DFT results

RPBE on rescaled r2SCAN geometries gives an isolated 0.73 nm thick (001) slab of zirconium silicide (ZrSi$_{2}$) [Cmcm, No. 63] (4-layer slab at 300 K, current in the [1$\bar{1}$0] direction) (remark: not checked against measurements) a ballistic conductance per width (Fermi level shifted by -0.2 eV) of 4.30 G₀/nm, a ballistic conductance per width (Fermi level shifted by -0.1 eV) of 4.99 G₀/nm, a ballistic conductance per width (Fermi level shifted by +0.1 eV) of 4.38 G₀/nm and a ballistic conductance per width (Fermi level shifted by +0.2 eV) of 3.89 G₀/nm.
RPBE on rescaled r2SCAN geometries gives a free-standing 0.66 nm thick (001) film of Al3Hf [I4/mmm] (D022 structure, 3 atomic layers, both faces Al-terminated, 300 K, current along [010]) (remark: not checked against measurements) a ballistic conductance per width (Fermi level shifted by -0.2 eV) of 3.67 G₀/nm, a ballistic conductance per width (Fermi level shifted by -0.1 eV) of 3.88 G₀/nm, a ballistic conductance per width (Fermi level shifted by +0.1 eV) of 5.83 G₀/nm and a ballistic conductance per width (Fermi level shifted by +0.2 eV) of 6.11 G₀/nm.
PBEsol on rescaled r2SCAN geometries predicts that an isolated 0.42 nm thick (100) slab of Cu$_{3}$Al intermetallic [Pmmn, No. 59] (2 atomic planes, setting with b longer than a, at 300 K, conduction along [001]) (remark: not checked against measurements) has a ballistic conductance per width of 6.36 G₀/nm, a ballistic conductance per cross-sectional area of 1.18 ×10¹⁵ S/m², a ratio to the bulk's ballistic conductance per area of 1.23 and a ratio to the bulk's conductivity (at the same constant relaxation time) of 1.21.
RPBE on rescaled r2SCAN geometries predicts that an isolated 1.12 nm thick (100) slab of tantalum carbide (TaC) [Fm$\bar{3}$m, No. 225] (5-layer slab at 300 K, current in the [011] direction) (remark: not checked against measurements) has a ballistic conductance per width (Fermi level shifted by -0.2 eV) of 14.2 G₀/nm, a ballistic conductance per width (Fermi level shifted by -0.1 eV) of 14.5 G₀/nm, a ballistic conductance per width (Fermi level shifted by +0.1 eV) of 15.0 G₀/nm and a ballistic conductance per width (Fermi level shifted by +0.2 eV) of 15.2 G₀/nm.